Computed values

## ZnO(0001) (wurtzite, hydroxylated, 5.6 bridging OH/nm²), surface Zn atom (bonded to 3 O, and to C of the adsorbate; 1.0 Å below the adsorbate-free surface's top heavy atom) beside reacted AlMe3 (split into C2H6Al (on O) and CH3 (on Zn)), coverage 0.92 per nm²
HSE06 ΔSCF on r²SCAN+rVV10 geometries results
remark: its lab check passed, but had no case like this; the slab has an unscreened polarization field; the slab's own field lowers the top's lines by roughly 0.2 eV against the substrate's; its calibration, in a metal, may not carry over; other products may be lower
binding energy Eb of the zinc 2p3/2 level with respect to the vacuum level of the surface without adsorbates (calibrated to one measured line): 1023.72 eV